* K2Be(C2O4)2 (potassium beryllium oxalate) (Pnma, #62): r²SCAN shifted to the HSE06 gap direct absorption onset at α = 1 μm⁻¹ 5.36 eV, theoretical absorption onset relative to the band gap 0.06 eV, direct absorption onset at α = 10 μm⁻¹ 6.11 eV, α_direct at λ = 589 nm 0.00 per μm, ideal solar cell efficiency for a 0.5 μm thick absorber with direct absorption only 0.0 %